Crystal	System	Method	Remark	Thermochemical threshold energy at 0 K [eV]
electron-induced dipolar dissociation of gaseous InH$_3$(NH$_3$) into H⁻ and InH$_2$(NH$_3$)⁺	-	CCSD(T)//ωB97X-D3(BJ)	not checked against measurements	8.07
gas-phase dissociative electron attachment e⁻ + RhCp(C2H4) → Rh(C2H4) + Cp⁻	-	r²SCAN-D4//ωB97X-D3(BJ)	not checked against measurements	1.58
gas-phase dissociative ionization e⁻ + SeEtF → SeF⁺ + C2H5 + 2 e⁻	-	ωB97M-V//ωB97X-D3(BJ)	not checked against measurements	12.46
e + SeO$_2$Br → O + SeOBr+ + 2e (dissociative ionization, gas phase)	-	PBE0-D3(BJ)//ωB97X-D3(BJ)	not checked against measurements	11.87
gas-phase dissociative ionization e⁻ + SiH2(OEt) → SiH(OEt)⁺ + H + 2 e⁻	-	CCSD(T)//ωB97X-D3(BJ)	not checked against measurements	10.63
the gas-phase dissociative ionization e⁻ + GaOI → GaO⁺ + I + 2 e⁻	-	ωB97M-V//ωB97X-D3(BJ)	not checked against measurements; unsure, as CCSD(T) disagrees	12.18
gas-phase ion-pair formation e⁻ + Ir(CO)(CNMe) → Ir(CO)⁺ + CNMe⁻ (as loosely held pieces) + e⁻	CNMe: methyl isocyanide	B2GP-PLYP-D3(BJ)//ωB97X-D3(BJ)	not checked against measurements	11.37
gas-phase dissociative ionization e⁻ + AlF3(NHMe2) → AlF3 + HNMe2⁺ + 2 e⁻	-	B2GP-PLYP-D3(BJ)//ωB97X-D3(BJ)	not checked against measurements	10.12
gas-phase ion-pair formation e⁻ + RhMe(CO) → RhMe⁻ + CO⁺ + e⁻	-	B2GP-PLYP-D3(BJ)//ωB97X-D3(BJ)	not checked against measurements; spin-contaminated	15.72
reaction SnCl$_2$(C$_2$H$_4$)(g) + e⁻ → SnCl$_2$⁻(g) + C$_2$H$_4$(g)	-	ωB97M-V//ωB97X-D3(BJ)	not checked against measurements	-1.26
the gas-phase dissociative ionization e⁻ + SnH2I → SnHI⁺ + H + 2 e⁻	-	r²SCAN-D4//ωB97X-D3(BJ)	not checked against measurements	10.26
gas-phase ion-pair formation e⁻ + GaCl2(dmp) → GaCl(dmp)⁺ + Cl⁻ + e⁻	dmp: 3-dimethylaminopropyl	B2GP-PLYP-D3(BJ)//ωB97X-D3(BJ)	not checked against measurements	6.67
gas-phase dissociative ionization e⁻ + Ni(CO)3(NCMe) → Ni(CO)3 + MeCN⁺ + 2 e⁻	NCMe: acetonitrile	PBE0-D3(BJ)//ωB97X-D3(BJ)	not checked against measurements; the double hybrid and the other functionals disagree	12.39
e + CClBrI → Br + CClI+ + 2e (dissociative ionization, gas phase)	-	B2GP-PLYP-D3(BJ)//ωB97X-D3(BJ)	not checked against measurements	10.85
appearance of O⁺ from gaseous CoO$_2$ under electron impact (co-products: CoO + 2 e⁻)	-	ωB97M-V//ωB97X-D3(BJ)	not checked against measurements; a ground state's spin is unsure; spin-contaminated	17.11
gas-phase dissociative electron attachment e⁻ + Htfac → CH3C(O)CHC(CF2)OH⁻ + F	parent molecule: trifluoroacetylacetone (enol)	B2GP-PLYP-D3(BJ)//ωB97X-D3(BJ)	not checked against measurements	2.78
the gas-phase dissociative electron attachment e⁻ + GaCl3(py) → GaCl2(py)⁻ (as loosely held pieces) + Cl	py: pyridine	r²SCAN-D4//ωB97X-D3(BJ)	not checked against measurements	2.20
the gas-phase dissociative ionization e⁻ + AlH(NMe3) → AlH + NMe3⁺ + 2 e⁻	-	CCSD(T)//ωB97X-D3(BJ)	not checked against measurements	8.57
ionizing electron–FeO(OH) collision in the gas phase that yields the FeO cation, a neutral OH fragment and 2 free electrons	-	CCSD(T)//ωB97X-D3(BJ)	not checked against measurements; some of this molecule's thresholds have a large triples correction; a ground state's spin is unsure	12.58
the gas-phase dissociative electron attachment e⁻ + TMDSO → (CH3)2SiHOSiH(CH2)CH3 + H⁻	parent molecule: 1,1,3,3-tetramethyldisiloxane	B2GP-PLYP-D3(BJ)//ωB97X-D3(BJ)	not checked against measurements	3.72
gas-phase ion-pair formation e⁻ + Al(vinyl)Cl → AlCl⁻ + C2H3⁺ + e⁻	-	CCSD(T)//ωB97X-D3(BJ)	not checked against measurements	10.25
gas-phase dissociative electron attachment e⁻ + AcOEt → CH3C(O)OCH2⁻ + CH3	parent molecule: ethyl acetate	PBE0-D3(BJ)//ωB97X-D3(BJ)	not checked against measurements	3.29
gas-phase dissociative electron attachment e⁻ + Ge(O)Me2 → GeMe2 + O⁻	-	PBE0-D3(BJ)//ωB97X-D3(BJ)	not checked against measurements; a structure keeps a stray imaginary mode	3.32
the gas-phase dissociative ionization e⁻ + Ru(allyl)2(CO)2 → Ru(allyl)2(CO) + CO⁺ + 2 e⁻	-	r²SCAN-D4//ωB97X-D3(BJ)	not checked against measurements	15.53
electron-induced dipolar dissociation of gaseous SbFCl$_2$ into Cl⁻ and SbFCl⁺	-	PBE0-D3(BJ)//ωB97X-D3(BJ)	not checked against measurements	8.45
gas-phase dissociative electron attachment e⁻ + SiMe3I → SiMe2I + CH3⁻	-	PBE0-D3(BJ)//ωB97X-D3(BJ)	not checked against measurements	3.80
gas-phase dissociative electron attachment e⁻ + PGMEA → CH3OCH2CH(O)CH3⁻ + CH3CO	parent molecule: 1-methoxy-2-propyl acetate	ωB97M-V//ωB97X-D3(BJ)	not checked against measurements	2.31
CoCl⁻ + Cl dissociation channel of electron attachment to an isolated CoCl$_2$ molecule	-	PBE0-D3(BJ)//ωB97X-D3(BJ)	not checked against measurements	2.79
reaction NiOI(g) + e⁻ → NiI(g) + O⁻(g)	-	B2GP-PLYP-D3(BJ)//ωB97X-D3(BJ)	not checked against measurements	0.96
appearance of F⁺ from gaseous InF$_2$Cl under electron impact (co-products: InFCl + 2 e⁻)	-	CCSD(T)//ωB97X-D3(BJ)	not checked against measurements	21.82
the gas-phase dissociative electron attachment e⁻ + RuO(OH) → Ru(OH) + O⁻	-	ωB97M-V//ωB97X-D3(BJ)	not checked against measurements; unsure, as CCSD(T) disagrees; a ground state's spin is unsure	3.61
gas-phase dissociative ionization e⁻ + Rh(MeCp)(C4H6) → Rh(C4H6)⁺ + MeCp + 2 e⁻	ligand: butadiene	ωB97M-V//ωB97X-D3(BJ)	not checked against measurements	10.45